DFT results

- rutile MoO2: r²SCAN+U stabilization energy of the best altermagnetic state over the best non-altermagnetic state -179.0 meV per magnetic atom
- Al5Fe2Ge3 [No. 156]: DFT-r2SCAN ΔHf -0.1 eV/atom